Computed values

bare Au(111), ordered monolayer of the alkyne C12H5F17 (R-C≡CH → RCC* + ½ H2, R = 1H,1H,2H,2H-perfluorodecyl), 2.29 molecules per nm², 1 per cell by rev-vdW-DF2 (remark: this kind of calculation missed its lab check; such tilts were far too large; without the herringbone reconstruction) → tilt of the tails from the surface normal 58 degrees
clean platinum (111) surface, ordered monolayer of the phosphonic acid C4H11O3P (R-PO(OH)2 → RPO3H* + ½ H2, R = butyl), 5 molecules per nm², 1 per cell by rev-vdW-DF2 (remark: this kind of calculation missed its lab check; such tilts were far too large; includes a rearrangement of the surface) → tilt of the tails from the surface normal 38 degrees